Computed values

r²SCAN + SOC predicts that PbBiF7 (P21, no. 4) has a spin splitting of the valence band of 0.00 meV, a valence-band spin-splitting coefficient α of 0.07 eV Å, a magnitude of the conduction-band spin splitting of 79 meV and a conduction-band spin-splitting coefficient α of 0.42 eV Å.

r²SCAN shifted to the HSE06 gap predicts that Rb2ScSi4O10F (I4/m) has a direct-transition absorption onset at α = 1 × 10⁴ cm⁻¹ of 7.35 eV, a calculated offset of the absorption onset above the band gap of 0.74 eV, a direct-transition absorption onset at α = 10 × 10⁴ cm⁻¹ of 7.65 eV, a direct optical absorption coefficient α at λ = 589 nm of 0.00 per μm and an ideal solar cell efficiency η (thickness L = 0.5 μm, direct absorption) of 0.0 %.

r2SCAN predicts that SrScGe (P4/nmm, no. 129) has a saturation magnetisation μ_0M_s of 0.14 T and a P(EF) of 98 %.

r2SCAN predicts that CaRhPtGa2 (P4/nmm) has a Fermi-level DOS including spin-orbit effects of 0.36 per eV per atom.

r2SCAN gives Ni5PdP2 (Immm, no. 71) an energy width ΔE of the hyperbolic window of 0.00 eV and a mean imaginary dielectric constant ε₂ due to interband transitions at wavelengths of 800 to 2500 nm of 36.

r2SCAN gives Co3MnN4 (I-42m) a product of resistivity and electron mean free path along the least favourable axis of 26.3 ×10⁻¹⁶ Ω m² and a spin polarization P of the electric current of 11 %.

r2SCAN predicts that TaNbO5 (Cc, no. 9) has a C11 of 251 GPa, a C12 of 110 GPa, a C13 of 108 GPa, a C22 of 200 GPa, a C23 of 55.2 GPa and a C33 of 165 GPa.

r2SCAN gives Ti5Ge2As2 (Cmce, no. 64) a C11 of 276 GPa, a C12 of 79.3 GPa, a C13 of 73.2 GPa, a C22 of 273 GPa, a C23 of 56.2 GPa and a C33 of 277 GPa.

r2SCAN gives CaCo2Zn (R3m) a calculated E_gap of 0.00 eV.

r2SCAN gives PdAu3Zn6 (P21/m, no. 11) an enthalpy of formation of -0.26 eV/atom.

r²SCAN+rVV10 gives AgAlGeSe4 (I-4) a shear modulus μ of 16.4 GPa, a modulus of elasticity of 43.0 GPa, a Poisson's ratio of 0.31, a theoretical density of 4.88 g/cc, a bulk modulus (K) of 36.9 GPa and a Ranganathan–Ostoja-Starzewski anisotropy index of 1.6.

r2SCAN gives YMn8Fe4 (Cm, no. 8) an average Bader volume per Y atom of 14.9 Å³, an average Bader volume per Mn atom of 14.1 Å³ and an average Bader volume per Fe atom of 14.5 Å³.

r²SCAN+rVV10 gives Cs2KIrI6 (Fm-3m) a per-atom electron population of the occupied I(5p) states of 5.4 and an iodine 5p band centre (filled states only, valence band top at zero) of -1.66 eV.

r²SCAN+rVV10 shifted to the HSE06 gap predicts that Tl2Sr2US6 (C2/m, no. 12) has a static index of refraction (electronic only) of 2.40, a high-frequency dielectric constant of 5.78, a RI at 589 nm of 2.62, a birefringence Δn at long wavelengths of 0.123, a birefringence Δn at 589 nm of 0.183 and a direct-transition absorption onset at α = 1 × 10⁴ cm⁻¹ of 2.69 eV.

r2SCAN predicts that Ti8Zn (I4/mmm) has an EFG Vzz (Zn) of -1.59 ×10²¹ V/m², a quadrupole asymmetry parameter for zinc of 0.05, a Zn quadrupolar coupling magnitude of 4.69 MHz and a maximum zinc nuclear quadrupole resonance (NQR) frequency of 1.41 MHz.

r2SCAN predicts that ScMgB4 (P6/mmm, no. 191) has a real permittivity ε′ at 633 nm of 4.5 and an imaginary dielectric function ε2(633 nm) of 9.7.

r²SCAN+U gives K2Co(H2P2O7)2·2H2O (P-1, no. 2) a magnetic moment of 0.10 μ_B/atom.

r2SCAN gives Sr3Pt8Au (R3m) a R at λ = 450 nm of 52 %, a R at λ = 550 nm of 57 %, a R at λ = 633 nm of 59 % and a R at λ = 650 nm of 60 %.

r²SCAN+rVV10 shifted to the HSE06 gap predicts that C12H24Br2FeN24O6 (P-1, no. 2) has a calculated offset of the absorption onset above the band gap of 0.00 eV, a direct-transition absorption onset at α = 10 × 10⁴ cm⁻¹ of 1.98 eV, a direct optical absorption coefficient α at λ = 589 nm of 16 per μm and an ideal solar cell efficiency η (thickness L = 0.5 μm, direct absorption) of 19.3 %.

r2SCAN predicts that VNi5Zn2 (I4/mmm) has an interband ε2 at 0.5 eV of 37, an interband ε2 at 0.75 eV of 40, an interband ε2 at 1 eV of 56, an interband ε2 at 1.25 eV of 63, an interband ε2 at 1.5 eV of 58 and an interband ε2 at 2 eV of 39.

r²SCAN+U gives La4Ni3FeO12 (P-1, no. 2) a DOS(EF) of 0.13 per eV per atom.

r2SCAN gives Fe3Ni3Al2 (Pmmm, no. 47) an energy width ΔE of the hyperbolic window of 0.00 eV and a mean imaginary dielectric constant ε₂ due to interband transitions at wavelengths of 800 to 2500 nm of 33.

r2SCAN gives VO2F (vanadium dioxyfluoride) (P1, no. 1) a calculated smallest direct band-gap energy Eg,dir of 2.07 eV.

r2SCAN predicts that GaAm3O6 (Cmc21) has an EFG Vzz (Ga) of -4.64 ×10²¹ V/m², a quadrupole asymmetry parameter for gallium of 0.83, a Ga quadrupolar coupling magnitude of 19.2 MHz and a maximum gallium nuclear quadrupole resonance (NQR) frequency of 10.6 MHz.